* the gas-phase protolysis Hf(CH3O)4 + CH3CH2OH → Hf(CH3CH2O)(CH3O)3 + CH3OH: transition-state theory with Eckart tunneling on r²SCAN-D4//ωB97X-D3(BJ) (remark: the same calculation in ωB97M-V missed its lab check on rates; overstated, as the saddle lies below the reactants) common logarithm of the high-pressure limiting rate coefficient in cm³ molecule⁻¹ s⁻¹ at 100 °C -11.3, common logarithm of the high-pressure limiting rate coefficient in cm³ molecule⁻¹ s⁻¹ at 200 °C -12.0, common logarithm of the high-pressure limiting rate coefficient in cm³ molecule⁻¹ s⁻¹ at 300 °C -12.4, common logarithm of the high-pressure limiting rate coefficient in cm³ molecule⁻¹ s⁻¹ at 400 °C -12.7
* the reaction HCOOH* → CHOH* + O* on Ru(0001) precovered with 5.9 Cl per nm², 1.02 nm² cell: RPBE//rev-vdW-DF2 (remark: any barrier to entering the layer is left out) transition-state energy referenced to the vapour-phase reactant 1.34 eV
* aqueous binding of C2H6O7P2²⁻ to [Ba(H2O)9]²⁺ yielding [Ba(C2H6O7P2)(H2O)7] + 2 H2O, ligand, in any protonation state: 1-hydroxyethane-1,1-diphosphonate: ωB97M-V/C-PCM//B3LYP-D4 with no outer waters (remark: the same calculation in ωB97M-V/SMD missed its lab check) decadic logarithm of the complexation constant at 25 °C 12.2
* HfZrO4 (hafnium zirconium oxide) [Pc], titanium–hydrogen defect pair (Ti(Hf)–H(i)), polar orthorhombic phase, Hf and Zr in alternate (001) planes, charge 0, spin 1/2, about C1 symmetry, nucleus: O with 1 Ti at 2.08 Å, 2 Zr at 2.12 to 2.23 Å and 1 Hf at 2.22 Å, 2.08 Å from the atom with the most spin: HSE smallest-magnitude principal value of the ¹⁷O hyperfine tensor -0.63 MHz, principal component of A(¹⁷O) with the second-largest magnitude 3.81 MHz, oxygen-17 hyperfine interaction tensor eigenvalue farthest from zero 4.53 MHz, A_iso^core(¹⁷O) -0.38 MHz
* the reaction SiBrCH3* → SiCH3* + Br* on Mo(110): RPBE//rev-vdW-DF2 (remark: not checked against measurements) reaction energy for separately adsorbed reactants and products -1.74 eV
* a-SiO2 (4.1 Si-CH3/nm²), surface O atom (bonded to Si, and to N of the adsorbate; 1.6 Å below the adsorbate-free surface's top heavy atom) beside adsorbed atomic N, coverage 0.69 per nm²: HSE06 ΔSCF on r²SCAN+rVV10 geometries (remark: its lab check passed, but had no case like this; one small patch, and a learned potential made the glass; at best metastable, as a reacted form is lower; a bond of the surface opens) BE(O 1s) relative to E_vac of the surface prior to adsorption (single-line experimental calibration) 538.01 eV, O 1s core-level shift with respect to the substrate line 0.73 eV
* rutile GeO2, rhodium dopant on a germanium site (RhGe), charge +1, spin 1, about D2h symmetry, nucleus: O with 3 Ge at 1.88 to 1.91 Å, 3.45 Å from the atom with the most spin, mean of 4 alike: r²SCAN on HSE06 geometries nuclear quadrupole coupling constant of ¹⁷O 7.85 MHz, ∫(ρ↑ − ρ↓) dV over the atom's Voronoi cell 0.009 electrons
* the reaction Si3H8* → SiH3SiHSiH3* + H* on Co/Si-terminated CoSi(100) precovered with 0.6 iPr-dad per nm², 1.56 nm² cell, iPr-dad: 1,4-diisopropyl-1,4-diazabutadiene: harmonic transition-state theory on r²SCAN+rVV10//rev-vdW-DF2 (remark: the same calculation in rev-vdW-DF2 missed its lab check on clean surfaces' barriers; an adsorbate has partly split; an adsorbed state may be short-lived; it may split as it lands; the slab's lower magnetic state isn't used) lg(k_fwd/s⁻¹) at 200 °C 10.1, lg(k_fwd/s⁻¹) at 300 °C 10.7, lg(k_fwd/s⁻¹) at 400 °C 11.1